* InF3 in Pm-3m: r²SCAN elastic constant (C11) 241 GPa, elastic constant (C12) 25.0 GPa, elastic constant (C44) 14.6 GPa
* Li2Ti2Pt2GaAl in P-4m2: r²SCAN field gradient Vzz (Li) -0.005 ×10²¹ V/m², field gradient's asymmetry (Li) 0.69, quadrupole coupling size (Li) 0.0049 MHz, highest NQR line (Li) 0.0027 MHz, field gradient Vzz (Ga) 0.32 ×10²¹ V/m², field gradient's asymmetry (Ga) 0.00
* CoFe2(PO4)3 in R-3c: r²SCAN+U electrons per atom (filled shells, Co 3d) 6.8, band centre from the valence band top (filled shells, Co 3d) -4.98 eV, electrons per atom (filled shells, Fe 3d) 5.6, band centre from the valence band top (filled shells, Fe 3d) -5.52 eV, electrons per atom (filled shells, P 3p) 1.0, band centre from the valence band top (filled shells, P 3p) -5.14 eV
* Y4Si3 in I-43d: r²SCAN plasma frequency 0.65 eV, rms Fermi velocity 2.71 ×10⁵ m/s, resistivity times mean free path 419 ×10⁻¹⁶ Ω m²
* ZnMn4Hf5 in P4/mmm: r²SCAN electrons per atom (filled shells, Hf 5d) 3.3, band centre from the Fermi level (filled shells, Hf 5d) -2.02 eV, electrons per atom (filled shells, Mn 3d) 5.8, band centre from the Fermi level (filled shells, Mn 3d) -1.90 eV, electrons per atom (filled shells, Zn 3d) 9.9, band centre from the Fermi level (filled shells, Zn 3d) -7.29 eV
* ScBaKF6 in P-31c: r²SCAN field gradient Vzz (K) 2.08 ×10²¹ V/m², field gradient's asymmetry (K) 0.00, quadrupole coupling size (K) 3.03 MHz, highest NQR line (K) 1.52 MHz, field gradient Vzz (Ba) 5.47 ×10²¹ V/m², field gradient's asymmetry (Ba) 0.00
* Mo7W5 in C2/m: r²SCAN states at Fermi level with spin-orbit coupling 0.43 per eV per atom
* BS2 in P2_1/c: r²SCAN+rVV10 electron density of states mass 2.3 m_e, effective density of conduction states at 300 K 8.9e+19 per cm³, distance to the next conduction band 0.00 eV, hole mass 2.9 m_e, hole density of states mass 4.5 m_e, effective density of valence states at 300 K 2.4e+20 per cm³
* AuGdSe2 in P-42_1m: r²SCAN formation energy -1.29 eV per atom
* SiO2 in R-3: r²SCAN elastic constant (C15) 7.1 GPa
* C15H13N3 in P2_1: r²SCAN+rVV10 energy above hull 213 meV/atom, cohesive energy 5.14 eV/atom, density 1.35 g/cm³
* Cd2LaCsCl8 in P-1: r²SCAN+rVV10 field gradient Vzz (Cs) -8.59 ×10²¹ V/m², field gradient's asymmetry (Cs) 0.68, quadrupole coupling size (Cs) 0.712 MHz, highest NQR line (Cs) 0.145 MHz, field gradient Vzz (La) -7.99 ×10²¹ V/m², field gradient's asymmetry (La) 0.56